First-principles data

| crystal | space group | functional | surface energy [J/m²] |
|---|---|---|---|
| Al3Be3Dy4As9(0001) slab | P-3m1, No. 164 | r²SCAN | 0.75 |